DFT results

Crystal; Space group; Case; Method; Remark; Result
tetragonal ZrHf4Co; P4/mmm; uniaxial strain ∥ [001]: +2.4%; HSE12; -; density of states within about 0.2 eV of the Fermi level 0.656 states/eV per atom
rhombohedral Mg4NiPd2Ag; R-3m; -; WC; -; density of states within about 0.2 eV of the Fermi level 0.425 states/eV per atom
ZrRhCuIn; F-43m; -; DFT-PBEsol; -; "density of states within about 0.2 eV of the Fermi level 0.726 states/eV per atom; mean Fermi velocity 3.529 10⁵ m/s"
orthorhombic NbMoAuAl5; Pmm2; -; r²SCAN-L; -; density of states within about 0.2 eV of the Fermi level 0.336 states/eV per atom
tetragonal Pd5Ag2Te; I4mm; -; HSE03+SOC; -; density of states within about 0.2 eV of the Fermi level 0.286 states/eV per atom
tetragonal LaAlO; P4/nmm; (001) biaxial strain, ε_∥ = +2%, ε_⊥ = 0; DFT-r2SCAN; -; "density of states within about 0.2 eV of the Fermi level 0.492 states/eV per atom; energy relative to the unstrained cell 7.023 meV/atom; mean in-plane stress, positive in tension 2.505 GPa"
rhombohedral Sr2TiBiS6; R-3; -; DFT-PBEsol; -; density of states within about 0.2 eV of the Fermi level 0.563 states/eV per atom
tetragonal Pd2Co3Pt2Ni; I-4m2; -; DFT-PBEsol; doubtful: the cells may differ in a second way, such as a distortion that only some of them made, so their differences needn't come from the stated change; density of states within about 0.2 eV of the Fermi level 1.175 states/eV per atom
TiSn2S2Te2Se2; C2/m; -1% biaxial strain in the (100) plane; r²SCAN+D3(BJ); doubtful; density of states within about 0.2 eV of the Fermi level 0.245 states/eV per atom
hexagonal Zr4HfSiN2; P-6m2; (0001) biaxial strain, ε_∥ = +2.4%, ε_⊥ = 0; mBEEF; -; density of states within about 0.2 eV of the Fermi level 0.640 states/eV per atom
cubic Ti3GaC; Pm-3m; -; DFT-PBEsol; -; density of states within about 0.2 eV of the Fermi level 0.604 states/eV per atom
Nb3Co2PdSi3; P3m1; -; DFT-PBEsol; -; density of states within about 0.2 eV of the Fermi level 0.562 states/eV per atom
tetragonal LaCoAuGa2; P4/nmm; -; DFT-r2SCAN; -; density of states within about 0.2 eV of the Fermi level 0.810 states/eV per atom
trigonal HfMo2Se2Te4; P3m1; with the lattice vectors of TiMo2Se2Te4; rVV10; -; density of states within about 0.2 eV of the Fermi level 0.234 states/eV per atom
Ta5Ru; Cmmm; +1.5% shear strain between [010] and [100]; HISS+SOC; -; "density of states within about 0.2 eV of the Fermi level 0.613 states/eV per atom; energy relative to the unstrained cell 0.798 meV/atom; shear stress 0.993 GPa"
tetragonal RuPd8; I4/mmm; -; MS1; -; "density of states within about 0.2 eV of the Fermi level 1.049 states/eV per atom; spin polarisation near the Fermi level -17.88 %; largest spin moment on one atom 2.084 μB"
tetragonal Mn4PtPd2Ni3; P4mm; -; DFT-r2SCAN; -; "density of states within about 0.2 eV of the Fermi level 0.454 states/eV per atom; spin polarisation near the Fermi level -31.48 %; shear modulus (Hill average) 66.04 GPa; Young's modulus (Hill average) 174.3 GPa; elastic constant C11 231.1 GPa; elastic constant C12 97.91 GPa"
Ti3VPt2Si3; P3m1; -; DFT (LDA); doubtful: the average over energy may be far from the value at the Fermi level itself, and can even change the other way; density of states within about 0.2 eV of the Fermi level 0.752 states/eV per atom
Ru3Ir2Ni2; R-3m; -; DFT-PBEsol; -; "density of states within about 0.2 eV of the Fermi level 1.259 states/eV per atom; shear modulus (Hill average) 178.8 GPa; Young's modulus (Hill average) 451.7 GPa; elastic constant C11 613.1 GPa; elastic constant C12 205.1 GPa; elastic constant C13 158.8 GPa"
orthorhombic Pt7AuSn; Imm2; -; SCAN+rVV10; -; density of states within about 0.2 eV of the Fermi level 0.823 states/eV per atom
hexagonal Cd4ZnGaN2; P-6m2; -; DFT-r2SCAN; -; density of states within about 0.2 eV of the Fermi level 0.325 states/eV per atom
monoclinic In3S4; C2/m; -; revTPSS; -; density of states within about 0.2 eV of the Fermi level 0.173 states/eV per atom
tetragonal MgTaCo4Ga2; P4/mmm; uniaxial strain ∥ [110]: +0.75%; DFT-r2SCAN; -; "density of states within about 0.2 eV of the Fermi level 0.486 states/eV per atom; spin polarisation near the Fermi level 45.77 %; largest spin moment on one atom 0.556 μB; energy relative to the unstrained cell 0.314 meV/atom; uniaxial stress, positive in tension 1.205 GPa"
rhombohedral Si3Ge6C; R3m; -; DFT-PBEsol; -; density of states within about 0.2 eV of the Fermi level 0.080 states/eV per atom
hexagonal Pd3InSn2; P-6m2; under an applied pressure of 1 GPa; DFT-HSE06; -; density of states within about 0.2 eV of the Fermi level 0.298 states/eV per atom
tetragonal RuNiAl2; P4/mmm; (100) plane strained biaxially by +2%; DFT-r2SCAN; -; "density of states within about 0.2 eV of the Fermi level 0.217 states/eV per atom; mean Fermi velocity 6.528 10⁵ m/s; energy relative to the unstrained cell 12.02 meV/atom; mean in-plane stress, positive in tension 7.524 GPa"
trigonal WNb2S4Se2; P3m1; (0001) plane strained biaxially by +4.5%; GFN1-xTB (tight binding); doubtful: it relaxed to a cell whose proportions differ from the given one's by over 8%; "density of states within about 0.2 eV of the Fermi level 1.103 states/eV per atom; energy relative to the unstrained cell 32.44 meV/atom; mean in-plane stress, positive in tension 5.993 GPa"
tetragonal AlPd2Cu; P4/mmm; -; DFT-PBEsol; -; "density of states within about 0.2 eV of the Fermi level 0.188 states/eV per atom; mean Fermi velocity 6.817 10⁵ m/s; shear modulus (Hill average) 78.54 GPa; Young's modulus (Hill average) 206.0 GPa; elastic constant C11 266.5 GPa; elastic constant C12 132.2 GPa"
Ge3Sn5; Fmm2; -; DFT-PBEsol; -; density of states within about 0.2 eV of the Fermi level 0.082 states/eV per atom
tetragonal YFeO3 (yttrium orthoferrite); P4mm; -; DFT-PBEsol; not the ground state; "density of states within about 0.2 eV of the Fermi level 0.500 states/eV per atom; spin polarisation near the Fermi level -58.51 %; largest spin moment on one atom 3.610 μB; energy relative to the R-3c structure 171.5 meV/atom"
orthorhombic Pt2B; Pnnm; under an applied pressure of 16 GPa; SCAN; -; density of states within about 0.2 eV of the Fermi level 0.242 states/eV per atom
NbMoN2; R-3m; at 3 GPa; optB88-vdW; -; "density of states within about 0.2 eV of the Fermi level 0.693 states/eV per atom; mean Fermi velocity 5.053 10⁵ m/s"